Simulation summary

- OH-terminated amorphous Al2O3 (7.2 OH nm⁻²), reaction O-H* + MoOF4 → O-MoOF3* + HF at a full inhibitor layer of acetylacetone (enol) (bound by Hacac + OH* → C5H7O2* + H2O; 3.6 per nm²), less one molecule per cell,, 1.11 nm² cell: rev-vdW-DF2//r²SCAN+rVV10 (remark: not checked against measurements; one patch of a glass that a learned potential made; the slab has a lower form; the top may be a constrained point on the way into the layer) ETS − E(separated reactants) -0.32 eV, shift of the transition-state energy by the inhibitor, inhibited less uninhibited surface, each at its best site 0.71 eV
- OH-terminated amorphous SiO2 (4.1 OH nm⁻²), reaction O-H* + Hf(NMe2)4 → O-Hf(NMe2)3* + HNMe2 (Hf(NMe2)4 = tetrakis(dimethylamido)hafnium) at a full inhibitor layer of bis(dimethylamino)dimethylsilane (bound by SiMe2(NMe2)2 + H* → SiC4H12N* + C2H7N; 2.1 per nm²), 1.45 nm² cell: HSE06-D3(BJ)//r²SCAN+rVV10 (remark: not checked against measurements; one patch of a glass that a learned potential made; the slab has a lower form) ETS − E(separated reactants) -0.12 eV, surface reaction barrier starting from the adsorbed state 0.64 eV, reaction energy from the separated reactants to the adsorbed products -1.08 eV, ΔEr for non-interacting reactants going to non-interacting products -0.76 eV
- bare (100) face of TiN, reaction [C4H9S]* + Ru(chd)(CO)3 → [C4H9S]Ru(chd)(CO)2* + CO (Ru(chd)(CO)3 = tricarbonyl(1,3-cyclohexadiene)ruthenium) at a full inhibitor layer of butanethiol (bound by BuSH → C4H9S* + ½ H2; 5.6 per nm²), 1.78 nm² cell: r²SCAN+rVV10 (remark: not checked against measurements; from a constrained structure, not a true saddle; the reference layer relaxed to a lower form) ETS − E(separated reactants) 5.19 eV
- bare Ru(0001), reaction [C2H3O2]* + Ru(dmpd)2 → dmpd* + [C2H3O2]Ru(dmpd)* (Ru(dmpd)2 = bis(2,4-dimethylpentadienyl)ruthenium) at a full inhibitor layer of acetic acid (bound by AcOH → C2H3O2* + ½ H2; 7.6 per nm²), 1.57 nm² cell: r²SCAN+rVV10 (remark: not checked against measurements; a surface atom is drawn up, over an unknown barrier; from a constrained structure, not a true saddle; its electronic state is in doubt) ETS − E(separated reactants) 8.00 eV, surface reaction barrier starting from the adsorbed state 8.52 eV
- amorphous Si3N4 with 4.3 NH2 and 4.3 NH per nm², reaction [C2H3O2]* + Hf(MeCp)2Me2 → Me* + [C2H3O2]Hf(MeCp)2Me (Hf(MeCp)2Me2 = dimethylbis(methylcyclopentadienyl)hafnium) at a full inhibitor layer of acetic acid (bound by AcOH + NH2* → C2H3O2* + NH3; 4.3 per nm²), less one molecule per cell,, 1.16 nm² cell: ωB97M-V//r²SCAN+rVV10 (remark: not checked against measurements; from a constrained structure, not a true saddle; its edge-sharing tetrahedra may be unusually reactive; one patch of a glass that a learned potential made; the slab has a lower form) ETS − E(separated reactants) 0.61 eV
- OH-terminated amorphous HfO2 (6.7 OH nm⁻²), reaction O-H* + Ru(EtCp)2 → O-Ru(EtCp)* + EtCpH (Ru(EtCp)2 = bis(ethylcyclopentadienyl)ruthenium) at a full inhibitor layer of trimethoxy(propyl)silane (bound by Si(nPr)(OMe)3 + H* → SiC5H13O2* + CH4O; 2.5 per nm²), less one molecule per cell,, 1.19 nm² cell: rev-vdW-DF2//r²SCAN+rVV10 (remark: not checked against measurements; a surface atom is drawn up, over an unknown barrier; an unconfirmed saddle; one patch of a glass that a learned potential made) ETS − E(separated reactants) 2.24 eV, surface reaction barrier starting from the adsorbed state 3.14 eV, shift of the transition-state energy by the inhibitor, inhibited less uninhibited surface, each at its best site 1.42 eV
- clean copper (111) surface, reaction [CH3S]* + Hf(NMe2)4 → NMe2* + [CH3S]Hf(NMe2)3 (Hf(NMe2)4 = tetrakis(dimethylamido)hafnium) at a full inhibitor layer of methanethiol (bound by MeSH → CH3S* + ½ H2; 6.1 per nm²), 1.48 nm² cell: r²SCAN+rVV10 (remark: not checked against measurements; a lower path may exist; an unconfirmed saddle) ETS − E(separated reactants) 1.50 eV, surface reaction barrier starting from the adsorbed state 2.17 eV
- clean tungsten (110) surface, reaction HfCl4 → HfCl3* + Cl* at a full inhibitor layer of 1,2,4-triazole (bound by triazole → C2H3N3*; 2.7 per nm²), 1.48 nm² cell: optB88-vdW//r²SCAN+rVV10 (remark: not checked against measurements) ETS − E(separated reactants) -1.65 eV, surface reaction barrier starting from the adsorbed state 0.07 eV, shift of the transition-state energy by the inhibitor, inhibited less uninhibited surface, each at its best site 0.80 eV, reaction energy from the separated reactants to the adsorbed products -2.04 eV